Computed values

When intermetallic CrMnFeGa (I-4m2) is calculated with r2SCAN+SOC, the orbital moments (spins along c, Cr) is -0.013 μB, the orbital moments (spins along c, Mn) is 0.016 μB, the orbital moments (spins along c, Ga) is 0.003 μB, the orbital moments (spins along a, Cr) is -0.017 μB and the orbital moments (spins along a, Mn) is 0.013 μB.

We ran r2SCAN+SOC on MnAuBr6 (C2/m) and found that its orbital moments (spins along [0.01 1 −0.08], Mn) is 0.044 μB and its orbital moments (spins along [0.14 0.06 1], Mn) is 0.041 μB.

When Y2Co2Ru (C2/c) is calculated with r2SCAN+SOC, the orbital moments (spins along b, Ru) is 0.031 μB, the orbital moments (spins along [1 0 0.89], Y) is -0.007 μB, the orbital moments (spins along [1 0 0.89], Co) is 0.076 μB and the orbital moments (spins along [1 0 0.89], Ru) is 0.037 μB.

When Mn5Ru (Cmmm) is calculated with r2SCAN+SOC, the orbital moments (spins along b, Ru) is 0.005 μB and the orbital moments (spins along a, Ru) is -0.002 μB.

When intermetallic Nb4FeNi (P4/mcc) is calculated with r2SCAN+SOC, the orbital moments (spins along a, Fe) is 0.039 μB.

When intermetallic TiMn3Ir2Al2 (P-4m2) is calculated with r2SCAN+SOC, the orbital moments (spins along c, Ir) is 0.028 μB.

We ran r2SCAN+SOC on lithium manganese iridium hydride (LiMnIrH6) (F-43m) and found that its orbital moments (spins along c, Mn) is 0.023 μB and its orbital moments (spins along a, Mn) is 0.021 μB.

When FePd4Ag (Pmmm) is calculated with r2SCAN+SOC, the orbital moments (spins along c, Fe) is 0.071 μB and the orbital moments (spins along b, Fe) is 0.062 μB.

When intermetallic Ta6Fe5Rh (Immm) is calculated with r2SCAN+SOC, the orbital moments (spins along c, Rh) is 0.020 μB and the orbital moments (spins along b, Rh) is 0.017 μB.

When intermetallic MnPt3 (I4/mmm) is calculated with r2SCAN+SOC, the orbital moments (spins along c, Mn) is 0.029 μB and the orbital moments (spins along a, Mn) is 0.037 μB.

When intermetallic TaVPd4 (Pmmm) is calculated with r2SCAN+SOC, the orbital moments (spins along a, V) is 0.031 μB and the orbital moments (spins along b, V) is -0.003 μB.

We ran r2SCAN+SOC on NiIrAu (P4/nmm) and found that its orbital moments (spins along c, Ir) is 0.070 μB, its orbital moments (spins along a, Ni) is 0.035 μB and its orbital moments (spins along a, Ir) is 0.048 μB.

When α-FeF3 is calculated with r2SCAN+SOC, the orbital moments (spins along c, Fe) is 0.012 μB and the orbital moments (spins along a, Fe) is 0.012 μB.

We ran r2SCAN+SOC on FeCo4Ge (C2/m) and found that its orbital moments (spins along [−0.08 0 1], Fe) is 0.050 μB and its orbital moments (spins along b, Fe) is 0.048 μB.

We ran r2SCAN+SOC on hafnium vanadium telluride (Hf3VTe8) (R-3m) and found that its orbital moments (spins along [1 −1 0.20], V) is -0.025 μB and its orbital moments (spins along [110], V) is -0.011 μB.

We ran r2SCAN+SOC on intermetallic Mn2Ni9Sn (P4/mmm) and found that its orbital moments (spins along c, Mn) is 0.014 μB and its orbital moments (spins along a, Mn) is 0.014 μB.

We ran r2SCAN+SOC on intermetallic La2YFe9 (R-3m) and found that its orbital moments (spins along c, Y) is -0.013 μB, its orbital moments (spins along a, La) is -0.016 μB and its orbital moments (spins along a, Y) is -0.006 μB.

We ran r2SCAN+SOC on TiRuGa (I4mm) and found that its orbital moments (spins along c, Ti) is -0.018 μB, its orbital moments (spins along c, Ru) is 0.017 μB and its orbital moments (spins along a, Ru) is 0.012 μB.

When intermetallic NiRh2Ir2 (Immm) is calculated with r2SCAN+SOC, the orbital moments (spins along c, Ni) is 0.009 μB, the orbital moments (spins along c, Rh) is 0.005 μB, the orbital moments (spins along c, Ir) is 0.005 μB, the orbital moments (spins along b, Ni) is 0.023 μB, the orbital moments (spins along b, Rh) is 0.005 μB and the orbital moments (spins along b, Ir) is 0.012 μB.

When calcium titanium antimonide (CaTiSb) (P4/nmm) is calculated with r2SCAN+SOC, the orbital moments (spins along c, Ti) is -0.016 μB.

When yttrium iron ruthenium boride (YFeRuB2) (I-4m2) is calculated with r2SCAN+SOC, the orbital moments (spins along a, Y) is -0.006 μB.

We ran r2SCAN+SOC on intermetallic BaNiRh2 (R3m) and found that its orbital moments (spins along c, Ni) is 0.041 μB.

We ran r2SCAN+SOC on intermetallic V2CrPd9 (P4/mmm) and found that its orbital moments (spins along c, V) is 0.003 μB, its orbital moments (spins along c, Cr) is 0.002 μB, its orbital moments (spins along a, V) is 0.007 μB and its orbital moments (spins along a, Cr) is 0.005 μB.

When intermetallic ZrMnNi (Imma) is calculated with r2SCAN+SOC, the orbital moments (spins along b, Zr) is -0.025 μB, the orbital moments (spins along b, Mn) is 0.012 μB, the orbital moments (spins along a, Zr) is -0.021 μB, the orbital moments (spins along a, Mn) is 0.009 μB and the orbital moments (spins along a, Ni) is 0.033 μB.

When lanthanum manganese iridium antimonide (La2MnIr3Sb4) (P-4m2) is calculated with r2SCAN+SOC, the orbital moments (spins along c, Mn) is 0.032 μB and the orbital moments (spins along [110], Mn) is 0.052 μB.

When intermetallic VFe5Al2 (I4/mmm) is calculated with r2SCAN+SOC, the orbital moments (spins along c, Al) is -0.003 μB and the orbital moments (spins along a, Al) is -0.002 μB.

When calcium manganese rhodium arsenide (CaMnRhAs2) (I-4m2) is calculated with r2SCAN+SOC, the orbital moments (spins along [−0.63 0 1], Mn) is 0.016 μB, the orbital moments (spins along [−0.63 0 1], As) is 0.003 μB and the orbital moments (spins along [1 0 0.08], Mn) is 0.020 μB.

When NaGdF4 (I41/amd) is calculated with r2SCAN+SOC, the orbital moments (spins along c, Gd) is 0.015 μB and the orbital moments (spins along a, Gd) is 0.015 μB.

We ran r2SCAN+SOC on intermetallic Fe3Rh2Pd (P4/mmm) and found that its orbital moments (spins along c, Rh) is 0.067 μB, its orbital moments (spins along c, Pd) is 0.042 μB, its orbital moments (spins along a, Rh) is 0.064 μB and its orbital moments (spins along a, Pd) is 0.034 μB.

We ran r2SCAN+SOC on intermetallic Sc3Mg2Co (Cmmm) and found that its orbital moments (spins along a, Co) is 0.038 μB.

When intermetallic MnPt5Cu2 (I4/mmm) is calculated with r2SCAN+SOC, the orbital moments (spins along c, Mn) is 0.026 μB, the orbital moments (spins along a, Mn) is 0.029 μB and the orbital moments (spins along a, Cu) is -0.007 μB.

We ran r2SCAN+SOC on ScNi2Ir (P4/mmm) and found that its orbital moments (spins along c, Ir) is 0.056 μB, its orbital moments (spins along a, Ni) is 0.019 μB and its orbital moments (spins along a, Ir) is 0.059 μB.